DFT results

With DD-r2SCAN, we obtain for a defect pair of O-site C and Zr-site Ge in monoclinic ZrO2 (ground-state structure at each charge state q) (remark: not checked against measurements) a relaxation volume (charge +2, Fermi level at the valence band top) of 6.1 Å³, a relaxation volume (charge +2, Fermi level at the conduction band bottom) of 6.7 Å³, a slope of the formation energy with tensile biaxial strain in the (001) plane (charge +2, Fermi level at the valence band top) of 49 meV/% and a slope of the formation energy with tensile strain under uniaxial stress along [100] (charge +2, Fermi level at the valence band top) of 85 meV/%.